First-principles data

Q: What does r²SCAN give for CoNi2InSb [P-6m2]?
A: The formation energy is 0.0 eV/atom.

Task: estimate the r2SCAN+rVV10 result for WRuO4 [Cmmm] (remark: doubtful: it includes the strain energy of another functional's geometry).
Answer: formation energy -1.7 eV/atom